DFT-r2SCAN gives PdPt2Zn4 (space group I4/mmm) a formation energy per atom of -0.54 eV/atom.